{"compound": "Y2GaSn2As", "space_group": "Amm2", "method": "GGA-PBE", "enthalpy of formation [eV/atom]": -0.62}
{"compound": "Sn3Sb4", "space_group": "I-43d", "system": "at p = 3 GPa", "method": "HSE06", "theoretical band gap Eg [eV]": 0.00}
{"compound": "W2MoS3Se3", "system": "free-standing 2D crystal, -1.2% in-plane uniaxial strain perpendicular to the shortest lattice vector", "method": "HSE06@PBE", "theoretical lowest direct band-gap energy E_dir [eV]": 2.385}
{"compound": "VO2", "space_group": "I4/m", "system": "at p = 15 GPa", "method": "GGA-PBE", "net magnetic moment μ [μB/atom]": 0.33}
{"compound": "Li2Sr2Mg2O5", "space_group": "P-3m1", "method": "PBE+D3(BJ)", "mean atomic volume [A^3/atom]": 11.7}
{"compound": "CdSiSe2", "space_group": "P-6m2", "system": "in the unit cell of CdSiS2", "method": "rev-vdW-DF2", "density of states N(E) averaged over approximately EF ± 0.2 eV [states/eV per atom]": 0.311}
{"compound": "CuSnO2", "space_group": "P4/nmm", "method": "LDA", "mean atomic volume [A^3/atom]": 13.8}
{"compound": "TaCo3", "space_group": "Pm-3m", "system": "in the unit cell of FeCo3", "method": "GGA-PBEsol", "K0 [GPa]": 394}
{"compound": "SiMoN2", "space_group": "P4/mmm", "method": "PET-OMAD-S (machine-learned potential)", "softest optical mode frequency at q = 0 (negative if unstable) [cm⁻¹]": -432.3}
{"compound": "rhombohedral BiFeO3", "space_group": "R3c", "method": "r²SCAN", "largest atomic spin magnetic moment [Bohr magnetons]": 3.973, "observed": "ordered moment 3.75 μB (R3c, for Fe)"}
{"compound": "MgCd2ZnS4", "space_group": "Cm", "system": "in the unit cell of MgCd2ZnSe4", "method": "GGA-PBEsol", "orientationally averaged effective hole mass (harmonic average) [m_0]": 0.367}
{"compound": "Al8P5As2Sb", "space_group": "R3m", "method": "PET-OMat-S (machine-learned potential)", "remark": "without LO-TO splitting", "ω_max(Γ) [cm⁻¹]": 454}
{"compound": "ordered Zn0.2Hg0.8S", "space_group": "I-4m2", "method": "MACE-MPA-0 (machine-learned potential)", "enthalpy of formation [eV/atom]": -0.26}
{"compound": "Ca5Si3", "space_group": "I4/mcm", "method": "r²SCAN", "remark": "doubtful", "density of states N(E) averaged over approximately EF ± 0.4 eV [states/eV per atom]": 0.352}
{"compound": "Fe2AsI", "space_group": "P-6m2", "method": "PET-OMat-S (machine-learned potential)", "Hill-averaged shear modulus GH [GPa]": 16.48, "Hill Young's modulus EH [GPa]": 44.05, "C11 [GPa]": 94.11, "C12 [GPa]": 43.55, "C13 [GPa]": 13.24, "C33 [GPa]": 83.07}
{"compound": "ZnIn2S4", "space_group": "P6_3mc", "system": "ε = -3% along [1-100], all other strain components zero", "method": "PBE+D3(BJ)", "remark": "without LO-TO splitting", "ω_max(Γ) [cm⁻¹]": 377}